Computed values

[RPBE on r²SCAN geometries] HfC (Fm-3m), interstitial Sn (remark: not checked against measurements; it pushes an atom of C off its site): solution energy (against bulk Sn) = 9.73 eV